Calculated properties

crystal  symmetry  system  functional  remark  result
wurtzite aluminium nitride  -  Li-Mg pair (Li$_\text{Al}$–Mg$_\text{Al}$), charge -1, spin 1, about Cs symmetry, nucleus: N with 3 Al at 1.90 to 1.91 Å and 1 Li at 2.23 Å, 3.48 Å from the atom with the most spin  hybrid DFT (HSE06)  -  isotropic hyperfine parameter A$_{iso}$ of ¹⁴N 10.4 MHz; dipolar hyperfine coupling T of ¹⁴N (A∥ = A$_{iso}$ + 2T) 17.6 MHz; ¹⁴N NQCC 5.59 MHz; η$_Q$ 0.02; site spin magnetisation (Voronoi-cell integration) 0.761 electrons; local s-channel spin population (PAW-sphere projection) 0.017 electrons
cassiterite (tin(IV) oxide)  -  Zn incorporated on the Sn sublattice, charge +1, spin 3/2, about Cs symmetry, nucleus: O with 2 Sn at 2.18 to 2.19 Å and 1 Zn at 2.28 Å, 2.88 Å from the atom with the most spin  hybrid DFT (HSE06)  a lower, rearranged state exists  principal component of A(¹⁷O) with the smallest absolute value 27.4 MHz; ¹⁷O HFC principal value A$_{ii}$ (second largest in magnitude) 27.5 MHz; ¹⁷O HFC principal value A$_{ii}$ (greatest in magnitude) -104 MHz; core correction A$_{1c}$ to the ¹⁷O Fermi-contact hyperfine coupling 39.0 MHz
amorphous Si3N4 with 4.3 NH2 and 4.3 NH per nm²  -  etch step (*N)2(*NH)Si(NH2) + HCl(g) → (*N)2SiCl(NH2)···*NH2 (HCl adding across the Si-N back bond (to *NH)), at the Si that starts bonded to N at 1.71, N at 1.71, N at 1.81 and N at 1.85 Å, 1.16 nm² cell  r2SCAN+rVV10  not checked against measurements; its edge-sharing tetrahedra may be unusually reactive; one patch of a glass that a learned potential made; one site of one small amorphous model; other bonds change too; the surface is metastable, as it has a lower form  reaction energy from separated reactants to product -2.39 eV
In-Zn-O in the amorphous phase (In:Zn at. ratio 5:1)  -  O atom (bonded to 4 In at 2.21 to 2.29 Å), pristine, quenched model 7  LAK on r2SCAN geometries  such values missed their lab check; a learned potential made the glass  nuclear quadrupole coupling constant C_Q of ¹⁷O 2.34 MHz
tetragonal SrTiO3  I4/mcm  Al on Ti's site next to F on O's site, charge +1, spin 1/2, on the O site with 4 Sr and 2 Ti at a mean 2.49 Å, about C1 symmetry  hybrid DFT (HSE06)  some of the distortion may be the host's own  spin population summed over all Al atoms -0.01 electrons; spin population summed over all F atoms 0.00 electrons; spin population summed over all O atoms 1.05 electrons; spin population summed over all Sr atoms -0.01 electrons; spin population summed over all Ti atoms -0.03 electrons
SiO$_2$(101) (α-cristobalite, 4.9 single silanols/nm²)  -  band of the O-H stretch of weakly hydrogen-bonded OH bonded to Si (the higher in wavenumber of 2 such; 2 modes per cell) at the reacting site before the step O-H* + Hf(NEt2)4 → O-Hf(NEt2)3* + HNEt2, 1.6 nm² surface cell  DFT-PBEsol  such values missed their lab check in r2SCAN+rVV10  intensity-weighted ⟨ν̃_harm⟩ 3588 cm⁻¹
CH$_3$CH$_2$OH* → CH$_2$CH$_2$OH* + H* on Ir(111) with 2.5 Me-amd per nm²  -  1.61 nm² cell, Me-amd: N,N'-dimethylacetamidinate  harmonic transition-state theory on r2SCAN+rVV10//rev-vdW-DF2  the same calculation in rev-vdW-DF2 missed its lab check on clean surfaces' barriers  log10 of the rate constant of the forward reaction in s⁻¹ at 200 °C 3.3; log10 of the rate constant of the forward reaction in s⁻¹ at 300 °C 4.8; log10 of the rate constant of the forward reaction in s⁻¹ at 400 °C 5.9; log10 of the site-normalized backward rate constant in s⁻¹ at unit coverages, 300 °C 4.9
bare β-Ga2O3(010)  -  ordered monolayer of the carboxylic acid C7H6O2 (R-COOH → RCOO* + H*, R = phenyl, H* on a surface anion), 2.91 molecules per nm², 2 per cell  rev-vdW-DF2  this kind of calculation missed its lab check; such changes were mostly too negative  WF shift vs. uncoated substrate (flat-band vacuum-level step) -2.23 eV
wurtzite AlN with Y on 33.3% of the cation sites  -  (0001) film at -2% biaxial strain, one quasi-random Al32Y16N48 cell, lowest unconstrained path found for polarization reversal in 48 formula units  DFT (r2SCAN)  not checked against measurements  transition-state energy for polarization switching, relative to the initial polar state 21.6 meV per formula unit
alpha-germanium  -  Sb–vacancy pair (Sb$_\text{Ge}$–V$_\text{Ge}$), at the measured lattice, charge -1, spin 1, about C3v symmetry, nucleus: Ge with 3 Ge at 2.48 to 2.50 Å, with the most spin, mean of 3 alike  PBEsol on HSE06 geometries  the ground state is unsure; probably depends on the cell's size  site spin magnetisation (Voronoi-cell integration) 0.154 electrons
GeCl$_4$(ads) on bare monoclinic-phase HfO$_2$($\bar{1}$11)  -  0.76 intact molecules per nm²  rev-vdW-DF2//r2SCAN+rVV10  not checked against measurements; at best metastable, as a reacted form is lower in r2SCAN+rVV10  adsorbate binding energy E$_b$ (more negative = stronger binding) -1.44 eV
niobium(III) nitride (NbN)  P$\bar{6}$m2, #187  vacancy-mediated migration of Sb, substituting for N, as a complex with a vacant N site  DFT (r2SCAN)  not checked against measurements; a structure wasn't relaxed in its final electronic state  E$_b$(solute–vacancy), with E$_b$ > 0 for attraction 0.49 eV
Zn at the coincidence interface of Cu(111) with Al-terminated wurtzite AlN(0001)  -  one solute atom per 0.72 nm², matched at 13:9 surface cells, rotated by 13.9°, AlN strained by -2.2% and -2.2%  DFT-PBEsol  not checked against measurements; an idealized interface, with no sites tried inside the AlN  ΔE$_{seg}$ for the most stable segregation site, bulk Cu substitutional reference (negative = attractive) -0.01 eV
fluorinated m-HfO$_2$($\bar{1}$11) with 18.3 F/nm²  -  reaction Hf(tfac)2* + F* + Htfac(g) → Hf(tfac)3* + HF(g) (tfac = trifluoroacetylacetonate) at a top Hf atom (originally bonded to 6 F; already out on the surface, 6.3 Å from its lattice site), on a reconstructed surface, cell area 1.31 nm²  r2SCAN+rVV10  not checked against measurements; a state may be metastable; crowded by its periodic images; the surface has many rebuilt forms, and lower ones may exist; the surface is metastable, as it has a lower form  ΔE$_{rxn}$ for the ligand-uptake step 0.55 eV
SiO$_2$ on biaxially strained Si$_{0.75}$Ge$_{0.25}$(110) (in-plane lattice constant of Si)  -  Si dangling bond (backed by three Si, a centre of the Pb family) near the interface, 0.7 Å into the Si0.75Ge0.25 from interface 2, total charge 0, reaction: Si-H + H′2 → Si-H′ + HH′  HSE06 + transition-state theory with a kT/h prefactor  one path at one site in one model; this method missed its lab check  order of magnitude, log10(k/s⁻¹), of the forward rate with zero-point vibrational energy correction at 125 °C -17.2; order of magnitude, log10(k/s⁻¹), of the forward rate with zero-point vibrational energy correction at 400 °C -4.6; zero-point-corrected log10 of the reverse reaction rate in s⁻¹ at 125 °C -17.1; zero-point-corrected log10 of the reverse reaction rate in s⁻¹ at 400 °C -4.6
one Ru adatom on H/Si(100)-(2×1) with H–Si–Si–H dimers  -  -  r2SCAN+rVV10  this method missed its lab check on metal adatoms; the adatom is metastable, as it's lower once it enters or rearranges the surface; it lies within the top layers, so is no ordinary adatom; functionals disagree on its spin  adatom binding energy relative to the free atom (negative = bound) -4.531 eV
wurtzite GaN  P63mc  Be on Ga's site next to interstitial F, charge -1, Cs symmetry, local vibrational mode: the 2nd highest of 7  RPBE at r2SCAN's lattice  may lie within the host's longitudinal optical band  ν$_{harm}$ 763 cm⁻¹
Se-for-N substitution at a threefold N bonded to two Ga and one Al, close to the interface between SiO$_2$ and the polar faces of Al$_{0.25}$Ga$_{0.75}$N  -  d = 1.1 Å into Al$_{0.25}$Ga$_{0.75}$N, interface 2: N-polar Al$_{0.25}$Ga$_{0.75}$N(000$\bar{1}$)/SiO$_2$  HISS  one site in one model; not checked against measurements  passivation reaction energy (negative if exothermic) exchanging atoms with trigonal Se and N2 molecules (Fermi level at mid-gap of Al0.25Ga0.75N) -0.74 eV
HfO$_2$ on Si(001) with an interfacial SiO$_2$ layer  -  O atom (bonded to 3 Hf at 1.99 to 2.68 Å; 2.5 Å from the defect's centre; 3.3 Å into the amorphous HfO2 from the SiO2/HfO2 interface nearest the channel's upper face) at an O vacancy (charge 0; 1.6 Å into the amorphous HfO2 from the SiO2/HfO2 interface nearest the channel's upper face) in a stack  PBEsol ΔSCF on HSE06 geometries  atoms' shifts narrowly missed their lab check; one small model of the interface; atoms move off their sites; the defect has rebonded away from its first site; a final state kept from drawing electrons into an empty level; includes this model's interface dipole  ΔBE of O 1s (reference: mean line inside the a-SiO$_2$ on top of the channel, defect absent) -2.42 eV; initial-state component of the O 1s BE shift with respect to the mean line in the undefected amorphous SiO$_2$ on the channel's upper face -0.93 eV; screening contribution to the O 1s CLS vs. the mean line in defect-free amorphous SiO$_2$ on the upper face of the channel -1.49 eV
sinoite (disilicon dinitride oxide)  -  Ti incorporated on the Si sublattice, net spin moment: 2 μB for charge -2, 1 μB for charge -3, metastable defect configuration for charge -2  hybrid DFT (HSE06)  one charge is never the lowest (negative U); such energies were too low in their lab check  vertical emission energy for recombination of a conduction band electron with the defect in charge state -2 1.45 eV; vertical photoionization energy for electron emission from charge state -3 3.79 eV; vertical transition energy for radiative hole capture, initial charge state -3 2.81 eV; vertical hole photoionization energy of the defect in charge state -2 5.15 eV
HCOOH* dissociation to CHOH* + O* on (CH$_3$)$_3$CN/Mo(110) with 1.7 (CH$_3$)$_3$CN species/nm²  -  supercell area of 1.75 nm²  harmonic transition-state theory on r2SCAN+rVV10//rev-vdW-DF2  the same calculation in rev-vdW-DF2 missed its lab check on clean surfaces' barriers  log10 of the rate constant of the forward reaction in s⁻¹ at 200 °C 8.9; log10 of the rate constant of the forward reaction in s⁻¹ at 300 °C 9.7; log10 of the rate constant of the forward reaction in s⁻¹ at 400 °C 10.2; log10 of the site-normalized backward rate constant in s⁻¹ at unit coverages, 300 °C -2.9
gaseous Al(C9H16NO2)3 (C9H16NO2 has SMILES CCOCCN=C(C)C=C(C)[O-])  -  from a hypothetical P21/c polymorph, 4 formula units per primitive cell, isotypic with the Ga analogue  rev-vdW-DF2  -  dipole moment magnitude 2.63 D; mean Al–O bond distance 1.882 Å; mean Al–N bond distance 2.049 Å
reaction Co(EtCp)2* → Co(cyclo[C(CHCH3)CHCHCHCH])(EtCp)* + H* on Si-terminated CoSi2(111) precovered with 6.1 Co per nm²  -  supercell area of 1.49 nm²  rev-vdW-DF2  this method missed its lab check on clean surfaces' barriers  E$_a$ from the adsorbed reactant 0.42 eV; E$_{TS}$ relative to the gas-phase reactant -1.69 eV
fluorinated MgO(111) surface, 13.1 bridge-bonded F per nm², carrying 4.4 adsorbed HF per nm²  -  removal of one surface atom as H2O(g), 0.92 nm² supercell  r2SCAN+rVV10  not checked against measurements; a rebuilt layer, which a real surface needn't reach; an upper bound  E$_{rem}$, lowest value among the sites found, any ligands sourced from the surface 2.71 eV
gaseous Mn(iPr-amd)  -  name: (N,N'-diisopropylacetamidinato)manganese  binary-encounter-Bethe (BEB) theory on G0W0 levels//ωB97X-D3(BJ)  not checked against measurements  electron collisional ionisation rate coefficient in a Maxwellian plasma with kT_e = 2 eV 1.9e-15 m³/s; electron collisional ionisation rate coefficient in a Maxwellian plasma with kT_e = 3 eV 9.8e-15 m³/s; electron collisional ionisation rate coefficient in a Maxwellian plasma with kT_e = 5 eV 4.9e-14 m³/s; electron collisional ionisation rate coefficient in a Maxwellian plasma with kT_e = 10 eV 2.3e-13 m³/s
the reaction Ni(iPr-dad)* → Ni* + iPr-dad* on Ni/Si-terminated NiSi(010) (axes b < a < c)  -  iPr-dad: 1,4-diisopropyl-1,4-diazabutadiene  harmonic transition-state theory on r2SCAN+rVV10//rev-vdW-DF2  the same calculation in rev-vdW-DF2 missed its lab check on barriers; the surface itself rearranges  log10 of the rate constant of the forward reaction in s⁻¹ at 200 °C 6.8; log10 of the rate constant of the forward reaction in s⁻¹ at 300 °C 7.8; log10 of the rate constant of the forward reaction in s⁻¹ at 400 °C 8.5
Ta$_4$N$_5$  I4/m, #87  Ir incorporated on the Ta sublattice, element-rich limits at μ$_i$ = μ$_i$(pure element) or where a vacancy formation energy reaches zero, other compounds neglected  RPBE on r2SCAN geometries  not checked against measurements  solution energy of Ir under Ta-rich conditions, relative to bulk Ir 5.16 eV; solution energy of Ir under N-rich conditions, relative to bulk Ir 3.39 eV
additional Fe atom in organosilicate glass (SiCOH) with a 25% fraction of CH$_2$ bridging groups  -  total cell charge 0, mean over cells of the lowest-energy site  r2SCAN+rVV10 on r2SCAN geometries  not checked against measurements; the glass is a bond-switching model  heat of solution relative to bulk Fe 3.08 eV; solution energy referenced to the isolated Fe atom -1.81 eV
otherwise clean Si(001)-2×1  -  reaction I* + H* → HI(g) (recombinative desorption) at facing atoms of two dimer rows (Ge-I and Ge-H), 2.36 nm² cell  RPBE//r2SCAN+rVV10  r2SCAN+rVV10 missed its lab check on barriers; a state with two lone dangling bonds may have a lower, spin-polarized form; no saddle was found  E$_{act}$ 1.20 eV
Mg segregated at the Σ5 (310)[001] symmetric tilt grain boundary in bcc W  -  1 solute atom per 0.79 nm²  DFT (r2SCAN)  not checked against measurements  solute segregation energy at the fracture surface, lowest-energy site of both surfaces, relative to a substitutional site in bulk W (negative means attraction to the surface) -2.86 eV
Sc substituting for one Ti atom at a depth of 4.5 Å in Ti(0001)  -  -  BEEF-vdW on rescaled rev-vdW-DF2 geometries  the same calculation in rev-vdW-DF2 missed its lab check on pure metals; magnetic, but relaxed without spin  substitutional energy of Sc at the Ti site (μ_Sc and μ_Ti from the pure solids) 0.20 eV
tetragonal (P42/nmc) ZrO2 with Sn on 6.25% of the cation sites  -  clamped to the polar phase's (111) plane at 0% biaxial strain, in its own lowest orientation, one quasi-random Zr30Sn2O64 cell  DFT-PBEsol  the same calculation in r2SCAN+rVV10 missed its lab check  mean static k value at fixed strain 57.0; clamped out-of-plane static dielectric constant, with the fourfold axis tilted about 55° from the normal 59.9; lowest principal low-frequency permittivity at constant strain, electronic plus ionic 23.0; intermediate principal static κ at fixed strain 68.7; highest principal component of the static clamped-strain permittivity 79.2